ZnBr3Cl in P21/m | r2SCAN+rVV10 | minimum optical phonon frequency at q = 0 24 1/cm | frequency of the highest optical mode at the Γ point (LO–TO splitting included) 280 1/cm
orthorhombic ScOBr in Pmmn | r2SCAN+D4 | minimum optical phonon frequency at q = 0 46 1/cm | frequency of the highest optical mode at the Γ point (LO–TO splitting included) 636 1/cm
β-SnSe in Cmcm | r2SCAN+rVV10 | minimum optical phonon frequency at q = 0 -66 1/cm | frequency of the highest optical mode at the Γ point (LO–TO splitting included) 195 1/cm
orthorhombic NaBO<sub>2</sub> in Cmc2<sub>1</sub> | r2SCAN+rVV10 | minimum optical phonon frequency at q = 0 20 1/cm | frequency of the highest optical mode at the Γ point (LO–TO splitting included) 1565 1/cm
trigonal LuAg<sub>3</sub>Sc<sub>2</sub>S<sub>6</sub> in P-31m | r2SCAN+rVV10 | minimum optical phonon frequency at q = 0 37 1/cm | frequency of the highest optical mode at the Γ point (LO–TO splitting included) 357 1/cm
KBrF4 in I4/mcm | r2SCAN+rVV10 | minimum optical phonon frequency at q = 0 74 1/cm | frequency of the highest optical mode at the Γ point (LO–TO splitting included) 586 1/cm
ArHfCl3 in P63/mmc | r2SCAN+rVV10 | minimum optical phonon frequency at q = 0 36 1/cm | ω<sub>max</sub>(Γ) without LO-TO splitting 315 1/cm
K4Si3B3O12Cl in P-43n | r2SCAN+rVV10 | minimum optical phonon frequency at q = 0 35 1/cm | frequency of the highest optical mode at the Γ point (LO–TO splitting included) 1169 1/cm
orthorhombic AgAsS<sub>2</sub> in Cmc2<sub>1</sub> | r2SCAN+rVV10 | minimum optical phonon frequency at q = 0 31 1/cm | frequency of the highest optical mode at the Γ point (LO–TO splitting included) 372 1/cm
orthorhombic ordered Na<sub>0.2</sub>Li<sub>0.8</sub>I in Cmc2<sub>1</sub> | r2SCAN+rVV10 | minimum optical phonon frequency at q = 0 9 1/cm | frequency of the highest optical mode at the Γ point (LO–TO splitting included) 334 1/cm
trigonal K<sub>2</sub>GeF<sub>6</sub> | r2SCAN+rVV10 | minimum optical phonon frequency at q = 0 93 1/cm | frequency of the highest optical mode at the Γ point (LO–TO splitting included) 652 1/cm
monoclinic RbB<sub>2</sub>F<sub>7</sub> in C2/c | r2SCAN+rVV10 | minimum optical phonon frequency at q = 0 31 1/cm | frequency of the highest optical mode at the Γ point (LO–TO splitting included) 1297 1/cm
orthorhombic K<sub>2</sub>SeS<sub>2</sub> in Cmc2<sub>1</sub> | r2SCAN+rVV10 | minimum optical phonon frequency at q = 0 71 1/cm | frequency of the highest optical mode at the Γ point (LO–TO splitting included) 378 1/cm
α-ZrNI in Pmmn | r2SCAN+D4 | minimum optical phonon frequency at q = 0 38 1/cm | frequency of the highest optical mode at the Γ point (LO–TO splitting included) 665 1/cm
cubic BeSO<sub>4</sub> in P-43n | r2SCAN+rVV10 | minimum optical phonon frequency at q = 0 118 1/cm | frequency of the highest optical mode at the Γ point (LO–TO splitting included) 1264 1/cm
monoclinic BiSeCl in C2/m | r2SCAN+D4 | minimum optical phonon frequency at q = 0 32 1/cm | frequency of the highest optical mode at the Γ point (LO–TO splitting included) 204 1/cm